Simulation summary

Task: estimate the r2SCAN+rVV10 on rescaled PBEsol geometries result for the solute Mo on the (0001) surface of Ru [P63/mmc] (unreconstructed, with the B step (close-packed, with a triangular microfacet), on the vicinal (01-19) surface with terraces 10.5 Å wide on average, between A and B steps in turn, one Mo per 8.1 Å of step, with Mo as an adatom on the terrace, in an hcp hollow).
Answer: local magnetic moment on Mo 0.0 μB